[rev-vdW-DF2] monoclinic SO3 in P21/c, no. 14, -1% uniaxial strain along [001]: orientationally averaged effective hole mass (harmonic average) = 3.384 mₑ, strain energy per atom = 0.317 meV/atom, uniaxial tensile stress (negative in compression) = -0.240 GPa
[DFT (LDA)] monoclinic TlKO in C2/m, no. 12: orientationally averaged effective hole mass (harmonic average) = 1.525 mₑ
[hybrid DFT (HSE06)] Rb3AgH4 in Imm2 (remark: doubtful): orientationally averaged effective hole mass (harmonic average) = 1.316 mₑ
[r2SCAN+D3(BJ)] triclinic C8H7BrO2 in P-1, no. 2, at 8 GPa (remark: doubtful): orientationally averaged effective hole mass (harmonic average) = 1.811 mₑ
[vdW-DF-C09] monoclinic Nb2FeS6 in Cm, no. 8, +1.6% uniaxial strain along [010], other dimensions held (remark: doubtful): orientationally averaged effective hole mass (harmonic average) = 1.849 mₑ
[DFT (LDA)] monoclinic Zn4S2SeTe in Pm, no. 6, -2.4% biaxial strain in the (001) plane: orientationally averaged effective hole mass (harmonic average) = 0.278 mₑ
[optB88-vdW] C2HgN2 in I-42d: orientationally averaged effective hole mass (harmonic average) = 2.148 mₑ
[r2SCAN+D3(BJ)] triclinic C6H2B2Cl2S4 in P-1, no. 2, at 2 GPa (remark: doubtful): orientationally averaged effective hole mass (harmonic average) = 2.028 mₑ
[DFT (LDA)] tetragonal Al2Sr3O6 in I4/mmm, no. 139: orientationally averaged effective hole mass (harmonic average) = 1.054 mₑ
[OFR2] monoclinic Ag4SiCS6 in Pm, no. 6: orientationally averaged effective hole mass (harmonic average) = 0.606 mₑ, optical transition energy (median) = 4.508 eV
[rev-vdW-DF2] orthorhombic CuC2N3 in Cmcm, no. 63 (remark: doubtful): orientationally averaged effective hole mass (harmonic average) = 1.090 mₑ
[DFT (PBEsol)] tetragonal Bi5Ir5Ta4 in I-4, no. 82: orientationally averaged effective hole mass (harmonic average) = 0.664 mₑ
[hybrid DFT (HSE06)] Ga2S2Te in I41md, +1% uniaxial strain along [100], other dimensions held (remark: doubtful): orientationally averaged effective hole mass (harmonic average) = 1.711 mₑ
[DFT (r2SCAN)] SO2 in Aea2, at 6 GPa: orientationally averaged effective hole mass (harmonic average) = 1.417 mₑ
[rev-vdW-DF2] triclinic Sn2S3Se in P-1, no. 2, -2.4% biaxial strain in the (001) plane (remark: doubtful): orientationally averaged effective hole mass (harmonic average) = 0.617 mₑ
[revTPSS] Na3TeF in Pm-3m, +1.5% biaxial strain in the (001) plane: orientationally averaged effective hole mass (harmonic average) = 0.791 mₑ, strain energy per atom = 0.630 meV/atom, average in-plane normal stress (+ tensile, − compressive) = 0.968 GPa
[DFT (PBEsol)] orthorhombic Bi2Se3 in Pnma, no. 62, +1.5% uniaxial strain along [010], other dimensions held (remark: doubtful): orientationally averaged effective hole mass (harmonic average) = 0.323 mₑ [experiment: Bi2Se3 (R-3m): hole mass = 0.25 m_e (1e+19 carriers per cm³, density-of-states, p-type, approximate)]
[DFT (r2SCAN)] rhombohedral Ti3La4O12 in R-3, no. 148, -3% biaxial strain in the (11-20) plane: orientationally averaged effective hole mass (harmonic average) = 1.150 mₑ, strain energy per atom = 23.32 meV/atom, average in-plane normal stress (+ tensile, − compressive) = -10.31 GPa
[DFT (PBEsol)] cubic NbGaPb2O6 in Fm-3m, no. 225: orientationally averaged effective hole mass (harmonic average) = 0.450 mₑ
[DFT (r2SCAN)] triclinic Al2InB2As5 in P1, no. 1, P1 order with 63% unlike pairs: orientationally averaged effective hole mass (harmonic average) = 0.239 mₑ, energy difference ΔE with respect to the Cm arrangement having 37% dissimilar-atom pairs = -17.93 meV/atom
[SCAN] monoclinic HgCd2BeMg2Te6 in Pm, no. 6: orientationally averaged effective hole mass (harmonic average) = 0.262 mₑ
[DFT (LDA)] triclinic C20H8Br2Mn2O8S2 in P-1, no. 2 (remark: doubtful): orientationally averaged effective hole mass (harmonic average) = 4.662 mₑ
[optB86b-vdW] TiSi3O8 in P2/m: orientationally averaged effective hole mass (harmonic average) = 1.595 mₑ
[DFT (LDA)] trigonal Sn2HfSSe5 in P3m1, no. 156: orientationally averaged effective hole mass (harmonic average) = 0.470 mₑ